DFT results

We ran PET-OMat-S (machine-learned potential) on Zn2MgNi [P4/mmm, tetragonal] (at the lattice parameters of NiHgZn2) and found that its minimum optical phonon frequency ω_min at the Γ point (imaginary modes negative) is 108.2 cm^-1.
We ran PET-OMAD-S (machine-learned potential) on BaCaSi4 [P2/m] and found that its minimum optical phonon frequency ω_min at the Γ point (imaginary modes negative) is 105.5 cm^-1.
We ran MACE-MPA-0 (machine-learned potential) on Sn2Cu3Fe3 [P-6m2, hexagonal] and found that its minimum optical phonon frequency ω_min at the Γ point (imaginary modes negative) is 83.76 cm^-1.
When 3C-SiC [F-43m] (+1.5% biaxial strain in the (001) plane) is calculated with PBEsol+D3, the minimum optical phonon frequency ω_min at the Γ point (imaginary modes negative) is 792.2 cm^-1.
When Ge5Si3 [P3m1, trigonal] ((0001)-plane biaxial strain: +1.5%) is calculated with Tersoff (force field), the minimum optical phonon frequency ω_min at the Γ point (imaginary modes negative) is 77.27 cm^-1.
We ran PBE+D3(BJ) on Ga4SeS3 [P3m1, trigonal] ((0001)-plane biaxial strain: +1%) and found that its minimum optical phonon frequency ω_min at the Γ point (imaginary modes negative) is 19.56 cm^-1.
We ran PET-OMat-S (machine-learned potential) on Ge2SnN4 [Cc, monoclinic] and found that its minimum optical phonon frequency ω_min at the Γ point (imaginary modes negative) is 94.80 cm^-1.
When IrRhO4 [Cmmm, orthorhombic] (under 12 GPa) is calculated with PET-OMAD-S (machine-learned potential), the minimum optical phonon frequency ω_min at the Γ point (imaginary modes negative) is 101.5 cm^-1.
We ran PBE+D3(BJ) on 1T-PtSe2 (under 1 GPa) and found that its minimum optical phonon frequency ω_min at the Γ point (imaginary modes negative) is 161.0 cm^-1.
We ran r2SCAN on Li2O [Fm-3m] (+1.2% biaxial strain in the (110) plane) (remark: doubtful) and found that its minimum optical phonon frequency ω_min at the Γ point (imaginary modes negative) is 422.3 cm^-1.
We ran SevenNet-l3i5 (machine-learned potential) on Ti2HfSiO8 [P2/m, monoclinic] and found that its minimum optical phonon frequency ω_min at the Γ point (imaginary modes negative) is 76.11 cm^-1.
When rock-salt PbSe ((111)-plane biaxial strain: -2%) is calculated with PET-OMAD-S (machine-learned potential), the minimum optical phonon frequency ω_min at the Γ point (imaginary modes negative) is 45.36 cm^-1.